Simulation summary

1. Bi₄Cu₂Sn₂Sr (P3m1, trigonal): r2SCAN calculated band gap 0.00 eV
2. NiCo2SnO6 (R-3): r2SCAN+U+rVV10 calculated band gap 2.44 eV